DFT results

reaction Ru(EtCp)(dmpd)* → Ru(EtCp)* + dmpd* on Ru(0001) precovered with 0.6 (EtCp) per nm², 1.59 nm² cell, dmpd: 2,4-dimethylpentadienyl | RPBE//rev-vdW-DF2 (remark: only an estimate, as no saddle converged; the reactant is unbound in this method, so this means little) | activation energy from the adsorbed reactant: 1.25 eV